Simulation summary

Sc2CI (P63/mmc) by r2SCAN meta-GGA → bulk modulus 81 GPa
YbCoSi (Pnma) by r2SCAN meta-GGA → bulk modulus 88 GPa
SrCaNCl (Imma) by r²SCAN+rVV10 → bulk modulus 64 GPa
RbKLa2S4 (Pnma) by r²SCAN+rVV10 → bulk modulus 42 GPa
ReSb5O12(SO4)4 (P-1) by r²SCAN+rVV10 → bulk modulus 50 GPa
CsHf4Ge4Te4 (Cmmm) by r²SCAN+rVV10 → bulk modulus 43 GPa
Na2Ti5O11 (C2/m) by DFT (PBEsol) → bulk modulus 150 GPa
MgZrS3 (R-3) by r²SCAN+rVV10 → bulk modulus 80 GPa
aluminum chromate (Al2Cr3O12) (P21/c) by r2SCAN meta-GGA → bulk modulus 36 GPa
Ni(NO3)2 (P21/c) by r²SCAN+U+rVV10 → bulk modulus 46 GPa
Bi2Ge3Se6 (R3m) by r²SCAN+rVV10 → bulk modulus 32 GPa
Sn3SiO4(PO4)2 (P1) by r2SCAN meta-GGA → bulk modulus 56 GPa
RbScAl4CTeSe5 (Cm) by r²SCAN+rVV10 → bulk modulus 69 GPa
ZnGe2I6 (P-3m1) by r²SCAN+rVV10 → bulk modulus 19 GPa
CaY4N4 (R3m) by r2SCAN meta-GGA → bulk modulus 103 GPa
ordered Mg0.6Zn0.4O (I4/mmm) by r2SCAN meta-GGA → bulk modulus 177 GPa
K2PbSnI2Cl4 (P21/c) by r²SCAN+rVV10 → bulk modulus 17 GPa
full-Heusler Co2VGa by r2SCAN meta-GGA → bulk modulus 212 GPa
Co5SiB2 (I4/mcm) by r2SCAN meta-GGA → bulk modulus 246 GPa
Mg2Rh2Hg (Cmcm) by DFT-LDA → bulk modulus 132 GPa
CdZn3In2Al2As4S4 (Cmm2) by r2SCAN meta-GGA → bulk modulus 66 GPa
Y2CSe (P63/mmc) by r2SCAN meta-GGA → bulk modulus 104 GPa
Sr2TiGeO6 (P4/mmm) by r²SCAN+rVV10 → bulk modulus 196 GPa
SrSc5Ru4 (P4/nmm) by r2SCAN meta-GGA → bulk modulus 47 GPa